Calculated properties

With HSE06, we obtain for Zn on Si's site next to a vacancy of Si in diamond cubic Si (Fd-3m) (charge -1, spin 1/2, about Cs symmetry, nucleus: Si with 3 Si at 2.35 to 2.39 Å and 1 Zn at 2.73 Å, 5.51 Å from the atom with the most spin) (remark: the isotropic part lacks core polarization) a ²⁹Si HFC A_xx (principal value of smallest magnitude) of -216 MHz, a ²⁹Si principal hyperfine coupling constant (intermediate in magnitude) of -217 MHz and a largest-magnitude principal component of A(²⁹Si) of -278 MHz. With HSE06, we obtain for C on Si's site in β-Si3N4 (P63/m) (charge +1, spin 1/2, about Cs symmetry, nucleus: Si with 4 N at 1.72 to 1.73 Å, 1.72 Å from the atom with the most spin) (remark: the isotropic part lacks core polarization) a ²⁹Si HFC A_xx (principal value of smallest magnitude) of 29.2 MHz, a ²⁹Si principal hyperfine coupling constant (intermediate in magnitude) of 30.3 MHz and a largest-magnitude principal component of A(²⁹Si) of 31.8 MHz. Calculations on the point defect Ag_Si in low quartz (SiO2) (charge -2, spin 1/2, about C2 symmetry, nucleus: Si with 4 O at 1.55 to 1.66 Å, 3.34 Å from the atom with the most spin, mean of 2 alike) with HSE06 (remark: the isotropic part lacks core polarization) yield a ²⁹Si HFC A_xx (principal value of smallest magnitude) of -1.92 MHz, a ²⁹Si principal hyperfine coupling constant (intermediate in magnitude) of -2.54 MHz and a largest-magnitude principal component of A(²⁹Si) of -5.34 MHz. With HSE06, we obtain for the point defect C_i in 4H-SiC (4H polytype, charge +1, spin 1/2, about C1 symmetry, nucleus: Si with 4 C at 1.83 to 1.88 Å, 2.58 Å from the atom with the most spin, mean of 2 alike) (remark: the isotropic part lacks core polarization) a ²⁹Si HFC A_xx (principal value of smallest magnitude) of -59.6 MHz, a ²⁹Si principal hyperfine coupling constant (intermediate in magnitude) of -60.4 MHz and a largest-magnitude principal component of A(²⁹Si) of -80.0 MHz.